{"formula": "Au adatom on Ni(111)", "xc": "RPBE", "distance to the nearest Ni atom (at the easiest hop's saddle) [Å]": 2.51, "height above the clean surface's outermost atom (at the easiest hop's saddle) [Å]": 2.11, "Bader charge (at the easiest hop's saddle) [e]": -0.27, "magnitude of its Hirshfeld spin moment (at the easiest hop's saddle) [μB]": 0.06}